A (100) film of Ti2In5 (about 10 Å thick) was studied in HSE06 (remark: doubtful: the cells may be in different spin or electronic states, so their differences needn't come from the stated change), where its E<sub>vac</sub> − E<sub>F</sub> equals 3.9 eV.
a (100)-oriented tetragonal AlGa<sub>2</sub>LaMg surface [I-4m2] (t<sub>film</sub> = 10.8 Å) was studied in rev-vdW-DF2, where its E<sub>vac</sub> − E<sub>F</sub> equals 4.0 eV.